DFT results

| Formula | Space group | System | expt. | Functional | Remark | Ionisation energy [eV] |
|---|---|---|---|---|---|---|
| HgZn₃S₄ | Pmn2₁, orthorhombic | (010)-oriented surface | - | r2SCAN+rVV10 | - | 6.11 |
| brookite (titanium dioxide) | - | (021)-oriented surface | TiO2 (anatase, I41/amd): ionisation energy = 7.3 eV (valence band maximum relative to vacuum) | r2SCAN | - | 7.66 |
| KAlSe2 | I4/mcm | (110) surface | - | r2SCAN | - | 3.62 |
| Ca3Al2N4 | C2/c | (100) surface | - | r2SCAN+rVV10 | - | 2.18 |
| K₂BaTa₂O₇ | I4/mmm, tetragonal | (001)-oriented surface | - | r2SCAN | - | 4.24 |
| Ba₃La₂O₆ | P3̄m1, trigonal | (011̄3)-oriented surface | - | r2SCAN | - | 3.88 |
| MgB4 | Pnma | (210) surface | - | r2SCAN | - | 4.32 |
| RhPSe | P2₁3, cubic | (100)-oriented surface | - | r2SCAN | - | 5.18 |
| cubic Y2O3 | Ia-3 | (111) surface | - | r2SCAN+rVV10 | - | 5.69 |
| YGaN₂ | Pna2₁, orthorhombic | (100)-oriented surface | - | r2SCAN | - | 3.57 |
| NaScHfO₄ | Pmc2₁, orthorhombic | (010)-oriented surface | - | r2SCAN | - | 6.41 |
| defect chalcopyrite CdGa2S4 | I-4 | (110) surface | - | r2SCAN+rVV10 | - | 6.41 |
| Magnéli phase V₆O₁₁ | - | (103)-oriented surface | - | r2SCAN+U | - | 5.58 |
| KNd₂NbO₆ | P2₁/c, monoclinic | (011)-oriented surface | - | r2SCAN | 4f levels left out | 4.19 |
| LiBiO₂ | P4/nmm, tetragonal | (001)-oriented surface | - | r2SCAN+rVV10 | - | 4.47 |
| Tl₂Mn₃F₈ | C2/m, monoclinic | (100)-oriented surface | - | r2SCAN+U | - | 4.87 |
| AgZnInTe3 | I-42d | (110) surface | - | r2SCAN+rVV10 | - | 5.34 |
| ZnIn₂GeN₄ | Pmn2₁, orthorhombic | (010)-oriented surface | - | r2SCAN | - | 5.22 |
| CsInF₃ | Fm3̄m, cubic | (111)-oriented surface | - | r2SCAN | - | 5.11 |
| triclinic La₂W₂O₉ | - | (100)-oriented surface | - | r2SCAN | - | 7.38 |
| BaYAgSe3 | Cmcm | (130) surface | - | r2SCAN+rVV10 | - | 4.47 |
| CsCuSe₄ | P2₁2₁2₁, orthorhombic | (001)-oriented surface | - | r2SCAN+rVV10 | - | 3.88 |
| Cs2Sb3Te6 | C2/m | (010) surface | - | r2SCAN+rVV10 | - | 4.29 |
| LaMoN₃ | C2/c, monoclinic | (110)-oriented surface | - | r2SCAN | - | 4.94 |